Calculated properties

The (110) face of tetragonal FeMoTa4 [P4/mmm] was studied in r²SCAN (remark: on (110), C next to Ta, H to Mo and Ta), where its Ea(CH4* dissociation, r2SCAN) equals 0.54 eV, its ΔE‡_diss from CH4(g) (r²SCAN) equals 0.43 eV, its DFT-r2SCAN energy of side-by-side CH4 dissociation products equals -1.08 eV and its transition-state (TS) energy for CH4 splitting at the r2SCAN level equals 0.43 eV.
Within r²SCAN, the (010) face of monoclinic Ir2SnTe2S [Pc] (remark: on (010), next to Ir) is found to have an Ea(CH4* dissociation, r2SCAN) of 0.37 eV, a ΔE‡_diss from CH4(g) (r²SCAN) of 0.27 eV and a transition-state (TS) energy for CH4 splitting at the r2SCAN level of 0.27 eV.
Within r²SCAN, the (100) face of monoclinic Bi3Mg2Ba2 [C2/m] (remark: on (100), C next to Ba, H to Ba and Bi) is found to have an Ea(CH4* dissociation, r2SCAN) of 1.85 eV, a ΔE‡_diss from CH4(g) (r²SCAN) of 1.69 eV and a transition-state (TS) energy for CH4 splitting at the r2SCAN level of 1.69 eV.
Within r²SCAN, the (001) surface of Ba3HfTi2N6 [P4/nmm] (remark: on (001), C next to Ba, H to Ba and N) is found to have an Ea(CH4* dissociation, r2SCAN) of 0.67 eV, a ΔE‡_diss from CH4(g) (r²SCAN) of 0.55 eV and a transition-state (TS) energy for CH4 splitting at the r2SCAN level of 0.55 eV.
Within r²SCAN, the (100) face of monoclinic AlNb3Zr2GeSi2 [P21] (remark: on (100), next to Nb and Zr) is found to have an Ea(CH4* dissociation, r2SCAN) of 0.91 eV, a ΔE‡_diss from CH4(g) (r²SCAN) of 0.77 eV, a DFT-r2SCAN energy of side-by-side CH4 dissociation products of -0.35 eV and a transition-state (TS) energy for CH4 splitting at the r2SCAN level of 0.77 eV.
The (10-10) face of hexagonal AlCdCe3S7 [P63] was studied in r²SCAN (remark: on (10−10), C next to Cd, H to Cd and S), where its Ea(CH4* dissociation, r2SCAN) equals 1.62 eV, its ΔE‡_diss from CH4(g) (r²SCAN) equals 1.43 eV and its transition-state (TS) energy for CH4 splitting at the r2SCAN level equals 1.43 eV.
Within r²SCAN, the (0001) face of trigonal Ta9Cr3S16 [P-3m1] (remark: on (0001), next to Ta) is found to have an Ea(CH4* dissociation, r2SCAN) of 0.32 eV, a transition-state (TS) energy for CH4 splitting at the r2SCAN level of -0.17 eV and a DFT-r2SCAN energy of side-by-side CH4 dissociation products of -1.47 eV.
The (102) surface of Y2RuIr [P4/mmm] was studied in r²SCAN (remark: on (102), C next to Ru and Y, H to Ru), where its Ea(CH4* dissociation, r2SCAN) equals 0.18 eV, its ΔE‡_diss from CH4(g) (r²SCAN) equals 0.05 eV and its transition-state (TS) energy for CH4 splitting at the r2SCAN level equals 0.05 eV.
Within r²SCAN, the (-212) face of triclinic Zr7N8 [P-1] (remark: on (−212), C next to Zr, H to N and Zr) is found to have an Ea(CH4* dissociation, r2SCAN) of 1.07 eV, a ΔE‡_diss from CH4(g) (r²SCAN) of 0.91 eV and a transition-state (TS) energy for CH4 splitting at the r2SCAN level of 0.91 eV.
The (001) face of tetragonal Sn2Zr2Y3Sb [I4/mmm] was studied in r²SCAN (remark: on the Y side of (001), C next to Y, H to Sn and Y), where its Ea(CH4* dissociation, r2SCAN) equals 1.59 eV, its ΔE‡_diss from CH4(g) (r²SCAN) equals 1.41 eV and its transition-state (TS) energy for CH4 splitting at the r2SCAN level equals 1.41 eV.
Within r²SCAN, the (0001) face of hexagonal Al8ZnPt4Ni6Ti [P-6m2] (remark: on the Ni side of (0001), next to Ni) is found to have an Ea(CH4* dissociation, r2SCAN) of 1.04 eV, a ΔE‡_diss from CH4(g) (r²SCAN) of 0.88 eV and a transition-state (TS) energy for CH4 splitting at the r2SCAN level of 0.88 eV.
The (0001) face of hexagonal Sc5Ge3 [P63/mcm] was studied in r²SCAN (remark: on (0001), next to Sc), where its Ea(CH4* dissociation, r2SCAN) equals 0.96 eV, its ΔE‡_diss from CH4(g) (r²SCAN) equals 0.60 eV, its DFT-r2SCAN energy of side-by-side CH4 dissociation products equals -0.65 eV and its transition-state (TS) energy for CH4 splitting at the r2SCAN level equals 0.60 eV.
The (110) surface of Li3IrPd4Cd4In4 [P-43m] was studied in r²SCAN (remark: on the LiIrPd2Cd2In2 side of (110), next to Ir), where its Ea(CH4* dissociation, r2SCAN) equals 0.97 eV, its ΔE‡_diss from CH4(g) (r²SCAN) equals 0.90 eV, its DFT-r2SCAN energy of side-by-side CH4 dissociation products equals 0.34 eV and its transition-state (TS) energy for CH4 splitting at the r2SCAN level equals 0.90 eV.
Within r²SCAN, the (11-20) face of rhombohedral Pt3TbH [R3m] (remark: on (11−20), next to Pt) is found to have an Ea(CH4* dissociation, r2SCAN) of 1.16 eV, a ΔE‡_diss from CH4(g) (r²SCAN) of 0.86 eV and a transition-state (TS) energy for CH4 splitting at the r2SCAN level of 0.86 eV.
The (010) surface of Cr3Nb9S16 [P21] was studied in r²SCAN (remark: on the CrNb side of (010), next to Nb), where its Ea(CH4* dissociation, r2SCAN) equals 0.27 eV and its transition-state (TS) energy for CH4 splitting at the r2SCAN level equals -0.22 eV.
Within r²SCAN, the (110) surface of TiRuTe [F-43m] (remark: on (110), C next to Ru and Ti, H to Ru) is found to have an Ea(CH4* dissociation, r2SCAN) of 0.65 eV and a transition-state (TS) energy for CH4 splitting at the r2SCAN level of 0.42 eV.